## Cs₃RbRhO₄ (Cm), +1.8% shear strain between [010] and [100]
r2SCAN results
largest local spin magnetic moment μ_spin: 1.625 μB
total energy per atom referenced to zero strain: 0.271 meV/atom
shearing stress: 0.198 GPa

## YMn3Al3GaO12 (R-3), spins up-up-down
PBEsol results
largest local spin magnetic moment μ_spin: 3.140 μB
energy relative to the ferromagnetically initialized state: -24.80 meV per Mn atom

## Ba2RuBiO6 (Fm-3m)
HSE03 results
remark: not the ground state
largest local spin magnetic moment μ_spin: 2.193 μB

## BaFeSeO₆ (C2), spins up-down-up-down
LDA+U results
largest local spin magnetic moment μ_spin: 3.275 μB

## PbMoF6 (P312), +3% uniaxial strain along [0001], other dimensions held
HSE06 results
largest local spin magnetic moment μ_spin: 1.732 μB
total energy per atom referenced to zero strain: 2.429 meV/atom
uniaxial stress σ (positive in tension): 2.030 GPa

## C₃₀H₁₆N₉ (P1̄), at 1 GPa
LDA results
largest local spin magnetic moment μ_spin: 0.000 μB

## MnH₂ (I4/mmm)
HSE06+SOC results
remark: not the ground state
largest local spin magnetic moment μ_spin: 3.549 μB
max. abs. orbital moment on a single atom: 0.010 μB

## CrVF₆ (R3̄)
B3PW91 results
largest local spin magnetic moment μ_spin: 2.860 μB

## Tl2MnSnTe4 (I-42m), +2% biaxial strain in the (001) plane
PBEsol results
largest local spin magnetic moment μ_spin: 3.972 μB
total energy per atom referenced to zero strain: 2.982 meV/atom
average in-plane stress (σ_xx + σ_yy)/2 (tensile > 0): 0.844 GPa

## CdCr2VO6 (R3), +3% uniaxial strain along [11-20], other dimensions held
HSEsol results
largest local spin magnetic moment μ_spin: 2.639 μB

## FeGeO2 (P4/nmm), on the lattice of SnGeO2
r2SCAN+rVV10 results
largest local spin magnetic moment μ_spin: 3.644 μB

## HoSb₂O₄I (P4/mmm)
PBEsol+SOC results
largest local spin magnetic moment μ_spin: 3.697 μB
max. abs. orbital moment on a single atom: 3.165 μB